DFT results

With RPA@PBEsol//r2SCAN+rVV10, we obtain for pyridine adsorbed on bare monoclinic HfO2(001) (not dissociated, surface concentration 0.95E14 cm-2) (remark: not checked against measurements; the surface is metastable, as it has a lower form; a bond of the surface opens) a binding energy to the surface (negative if bound) of -2.09 eV.